Computed values

perturbation theory (r2SCAN+U) predicts that Li₂WO₄ [Fd3̄m, No. 227] (temperature: 600, bands: hse06, carriers: electrons, doping: 19) has a high-frequency dielectric constant used as input to AMSET of 3.2.

perturbation theory (r2SCAN) gives Cd₅Ga₂Se₈ [I4̄m2, No. 119] a high-frequency dielectric constant used as input to AMSET of 6.6.

perturbation theory (r2SCAN) predicts that Cd₂TeS [P3m1, No. 156] has a high-frequency dielectric constant used as input to AMSET of 6.7.

perturbation theory (r2SCAN) gives AgBi2Se3Cl [P21/m] a high-frequency dielectric constant used as input to AMSET of 13.2.

perturbation theory (r2SCAN) gives MgBeGe₂As₄ [I4̄, No. 82] a high-frequency dielectric constant used as input to AMSET of 11.1.

perturbation theory (r2SCAN) gives BaSnGe3O9 [P-6c2] a high-frequency dielectric constant used as input to AMSET of 3.0.

perturbation theory (r2SCAN) predicts that alpha-ScO(OH) [Pnma] has a high-frequency dielectric constant used as input to AMSET of 3.7.

perturbation theory (r2SCAN) predicts that Zn₃SeS₂ [Cc, No. 9] (temperature: 900, bands: hse06, carriers: holes, doping: 19) has a high-frequency dielectric constant used as input to AMSET of 5.8.